Compound & System & Functional & Remark & Result \\
\hline
reaction SiH2I2* → SiH2I* + I* on Co/Si-terminated CoSi(100) precovered with 5.1 I per nm² & cell cross-section 1.17 nm^2 & RPBE//rev-vdW-DF2 & the layer rearranges into a higher form than its reference, and a lower one may exist; the search may have missed a lower arrangement of the layer; only an estimate, as no saddle converged & reverse activation barrier from the separately adsorbed products 0.37 eV \\
reaction SiH3CH3* → CH3* + SiH3* on Ru/Si-terminated CsCl-type RuSi(110) precovered with 6.2 CO per nm² & cell cross-section 0.97 nm^2 & r2SCAN+rVV10//rev-vdW-DF2 & the same calculation in rev-vdW-DF2 missed its lab check on clean surfaces' barriers; the surface itself rearranges & reverse activation barrier from the separately adsorbed products 1.42 eV; apparent activation energy relative to the gas-phase reactant 0.25 eV; ΔEa,app (covered − clean), with gas-phase reference states 0.66 eV \\